First-principles data

Task: estimate the DFT (PBEsol) result for NbWTi2O8 (P2/m) (-1% biaxial strain in the (010) plane).
Answer: maximum first-shell bond length around oxygen 2.030 Å and strain along the (010) plane normal 0.915 %

Task: estimate the DFT (r2SCAN) result for Ti$_2$SnO$_6$ (C2, #5) (+2% biaxial strain in the (001) plane).
Answer: maximum first-shell bond length around oxygen 1.943 Å and strain along the (001) plane normal -0.084 %

Task: estimate the DFT (PBEsol) result for ordered W$_{0.5}$Mo$_{0.5}$O$_3$ (Pmm2, #25).
Answer: maximum first-shell bond length around oxygen 1.900 Å

Q: What does DFT (PBEsol) give for Sb$_2$GeO$_5$ (Cmc2$_1$, #36)?
A: The maximum first-shell bond length around oxygen is 2.300 Å.

Task: estimate the DFT (PBEsol) result for alpha-tin(II) pyrophosphate (-1.5% biaxial strain in the (001) plane).
Answer: maximum first-shell bond length around oxygen 1.589 Å and strain along the (001) plane normal 0.559 %

Task: estimate the DFT (PBE) result for IrMoO$_4$ (Cmmm, #65) (at 10 GPa) (remark: not the ground state).
Answer: maximum first-shell bond length around oxygen 2.009 Å and volume strain ε$_V$ -3.623 %

Q: What does DFT (PBEsol) give for SnSiO4 (P2) (-2% biaxial strain in the (001) plane)?
A: The maximum first-shell bond length around oxygen is 1.941 Å and the strain along the (001) plane normal is 1.216 %.

Task: estimate the DFT (r2SCAN) result for ferroelectric orthorhombic zirconium dioxide (-2% biaxial strain in the (001) plane).
Answer: maximum first-shell bond length around oxygen 2.232 Å and strain along the (001) plane normal 1.353 %

Task: estimate the DFT (PBEsol) result for CaTiSiO5 (C2/c) (+1.5% biaxial strain in the (100) plane).
Answer: maximum first-shell bond length around oxygen 1.889 Å and strain along the (100) plane normal -0.578 %

Q: What does rev-vdW-DF2 give for Sn$_2$OF$_2$ (C2/m, #12) (-1.5% uniaxial strain along [001])?
A: The maximum first-shell bond length around oxygen is 2.125 Å and the avg. transverse strain ε$_T$ is 0.615 %.

Q: What does DFT (r2SCAN) give for CdSnGe2O7 (C2) (-2% uniaxial strain along [100])?
A: The maximum first-shell bond length around oxygen is 1.766 Å and the avg. transverse strain ε$_T$ is 0.744 %.

Q: What does DFT (PBEsol) give for TaNO (C2/m) (-1.6% uniaxial strain along [100])?
A: The maximum first-shell bond length around oxygen is 1.983 Å and the avg. transverse strain ε$_T$ is 0.496 %.

Task: estimate the DFT (PBEsol) result for Ta$_3$SbO$_{10}$ (Pm, #6) (-0.8% uniaxial strain along [100]).
Answer: maximum first-shell bond length around oxygen 2.040 Å

Task: estimate the DFT (PBE) result for ordered In$_{0.5}$Al$_{1.5}$O$_3$ (Cm, #8) (-1% biaxial strain in the (001) plane).
Answer: maximum first-shell bond length around oxygen 2.195 Å and strain along the (001) plane normal 0.570 %

Task: estimate the DFT (r2SCAN) result for NbTi$_3$O$_8$ (Pmm2, #25).
Answer: maximum first-shell bond length around oxygen 2.036 Å

Q: What does DFT (PBEsol) give for TiGeO$_4$ (Cmmm, #65) (-0.5% biaxial strain in the (010) plane)?
A: The maximum first-shell bond length around oxygen is 1.987 Å and the strain along the (010) plane normal is 0.107 %.